Simulation summary

We ran LDA on r2SCAN+rVV10 geometries on Y_Hf at the 180° domain wall on (010) in polar orthorhombic HfO2 (space group Pca2_1) (with the tetragonal pattern kept and the polar layers in register, at -1% biaxial strain across the polar axis, charge -1, defect at (0, 0, 0) of the non-polar parent's cell, one defect per 53 Å² of wall, wall moving with oxygen staying in its cation tetrahedron) (remark: not checked against measurements; uncorrected for its images' field, which can attract the wall) and found that its overall activation energy for the domain wall to cross the defect, easier direction is 0.431 eV and its overall energy barrier for the domain wall to pass the defect, harder direction is 0.634 eV.
We ran LDA on r2SCAN+rVV10 geometries on Y_Zr–V_O complex at the 180° (010) domain wall in orthorhombic Pca2_1 ZrO2 (wall without tetragonal-mode reversal or polar-layer shift, moving with O kept inside its metal tetrahedron, one q = +1 complex per 54 Å² of wall, located at (0, 0, 0) and (0.25, -0.25, 0.25) in the non-polar parent cell, 3-fold O site) (remark: not checked against measurements; the defect's form is only metastable; the wall slides freely from some places; uncorrected for its images' field, which can attract the wall) and found that its overall activation energy for the domain wall to cross the defect, easier direction is 0.632 eV and its overall energy barrier for the domain wall to pass the defect, harder direction is 0.723 eV.